r²SCAN+U+rVV10 gives Ba1 Br8 Fe2 K1 (space group P1) a calculated E_g (direct) of 1.30 eV.
HSE06 + spin-orbit coupling gives electrons in BaMg3Sn2 (space group C2/m) a S at carrier concentration 1e+21 cm⁻³ and T = 300 K of -9 uV/K.
r2SCAN predicts that Al9 Pt3 Y1 (space group R32) has a number of interstitial electrons per formula unit of 0.56.
HSE06 predicts that Co1 Mg1 O6 Si2 (space group C2/c) has a calculated E_g (direct) of 4.62 eV.
r²SCAN+rVV10 shifted to the HSE06 gap predicts that Br5 K6 (space group C2/m) has a refractive index along the a axis at 589 nm of 1.38, an index of refraction at 589 nm for light polarized perpendicular to the ab-plane of 1.69 and a refractive index n along [010] at λ = 589 nm of 1.80.
r2SCAN predicts that Ga3 Ir1 Sc2 (space group P63/mmc) has a magnitude of C_Q(Ir) of 211 MHz and a highest pure quadrupole resonance frequency of iridium of 106 MHz.
r²SCAN+rVV10 with HSE06 band edges predicts that the tetragonal BaTiO3(110)/Sb2TeSe2(0001) heterojunction (remark: this method missed its lab check) has an electron barrier from the substrate into the film of 0.99 eV.
r²SCAN+rVV10 predicts that Y4RhBr5 (space group C2/m) has a J_s of 0.001 T and a DOS spin polarization at E_F of 10 %.
r²SCAN+rVV10 gives F5 O1 Os1 (space group Pnma) a principal EFG component V_zz at the Os site of -3.96 ×10²¹ V/m², a η of the EFG at Os of 0.07, a magnitude of C_Q(Os) of 82.3 MHz and a highest pure quadrupole resonance frequency of osmium of 41.2 MHz.
G₀W₀@PBE gives B6 Na3 O13 V1 (space group P212121) (on the r2SCAN structure) a calculated band gap E_g of 6.4 eV.
r²SCAN+U shifted to the HSE06 gap gives FeO(SO4) (space group C2/c) an absorption coefficient at 589 nm from direct transitions of 7.4 per μm.
r2SCAN predicts that Bi1 F7 Rb3 (space group Cm) has a shortest Bi–F distance of 2.17 Å and a shortest Rb–F distance of 2.70 Å.
r²SCAN+rVV10 gives Pnma FeB(001) on P63/mmc CuAlO2(10-10) a shortest film–substrate distance of 1.91 Å and a dipole potential step across the interface of 0.91 eV.
r²SCAN+rVV10 shifted to the HSE06 gap gives Cm4Po3S4 (space group C2/m) a n(589 nm) of 3.46.
r²SCAN+rVV10 with HSE06 band edges predicts that the Cd2GeAs4(001)/ScN(100) heterojunction has a hole barrier from the film into the substrate of 0.62 eV and an electron barrier from the substrate into the film of 0.43 eV.
GW (G₀W₀@r²SCAN) predicts that Ag2 Ga2 S3 Se1 (space group C2) has a calculated band gap E_g of 2.3 eV.
r2SCAN predicts that C1 La2 O5 (space group C2/c) (at 300 K) has a phonon frequency below which 50% of the heat is carried for a grain size of 100 nm of 55 1/cm and a phonon frequency below which 90% of the heat is carried for a grain size of 100 nm of 143 1/cm.
r2SCAN predicts that Pd and Tl on each other's sites in Pd2 Se3 Tl1 (space group P-3m1) (charge: 0) has an E_f (close antisite pair) of 2.71 eV.
r²SCAN + spin-orbit coupling gives holes in N5 Na1 Ta3 (space group Cmcm) (remark: The undoped crystal's own electrons and holes change the coefficient by 10 μV/K or more up to 10²¹ per cm³ at 300 K, up to 10²¹ at 600 K and up to 10²¹ at 900 K, and the second set's often at heavier doping and lower temperature too. Those values hang on the overlap, and on giving electrons and holes the same relaxation time. r2SCAN can close a real gap. HSE06 gives these bands no gap) a S at carrier concentration 1e+20 cm⁻³ and T = 300 K of 5 uV/K.
GW (G₀W₀@r²SCAN) predicts that G-La2Si2O7 (space group P21/c) has a calculated band gap E_g of 7.8 eV.
r2SCAN gives Co1 Ga1 Zr4 (space group P4/mcc) (remark: elastically unstable) a C44 of 38.9 GPa and a C66 of -8.9 GPa.
r²SCAN + spin-orbit coupling predicts that Bi1 Nb3 Ti4 (space group P4/mmm) has a Ti orbital moment for magnetization along the c axis of -0.023 Bohr magnetons and an orbital contribution to the Ti magnetic moment with spins oriented along the a axis of -0.026 Bohr magnetons.
r2SCAN gives LaNiPt (space group P-6m2) a principal EFG component V_zz at the Pt site of 13.8 ×10²¹ V/m² and a η of the EFG at Pt of 0.00.
r²SCAN+U+rVV10 gives Fe2 I8 Rb1 Tl1 (space group C2/m) an electron effective mass of 15.00 m₀.